Calculated properties

| formula | case | method | remark | standard Gibbs energy change at 25 °C [kJ/mol] |
|---|---|---|---|---|
| aqueous conversion of [Sn(H2PO4)(H2O)4]⁺ (roughly square pyramidal, singlet, ligand bound by 1 phosphoryl O, protonated at phosphoryl O ×2) to [Sn(H2PO4)(H2O)2]⁺ (trigonal pyramidal, singlet, ligand bound by 1 phosphoryl O, protonated at phosphoryl O ×2) | balanced by liquid water; ligand, in any protonation state: phosphate | ωB97M-V/SMD//B3LYP-D4 with no outer waters | not checked against measurements | 9.8 |